crystal & system & method & remark & solute segregation energy, referenced to a substitutional site in bulk Al (negative values favour segregation) [eV] \\
\hline
Cu at the Σ9 (221)[1-10] symmetric tilt grain boundary in fcc Al & substituting for Al 0.6 Å from the boundary plane, one solute atom per 0.96 nm² & r2SCAN & this method missed its lab check & -0.21 \\